Computed values

BaS3 [P-421m], -2% biaxial strain in the (110) plane; DFT-PBEsol; strain normal to the (110) plane 0.881 %